DFT results

- Cl-covered Rh(111) at a coverage of 5.4 Cl atoms/nm², starting from the clean surface, A = 0.75 nm² per surface cell: r²SCAN+rVV10 (remark: from a provisional projection; r2SCAN+rVV10's magnetism here may be an artefact) average Cl-Rh ICOHP for added Cl at an fcc hollow site bonded to 3 Rh -1.77 eV, mean ICOBI bond order of the Cl–Rh bonds of an fcc-site Cl adatom bonded to 3 Rh 0.25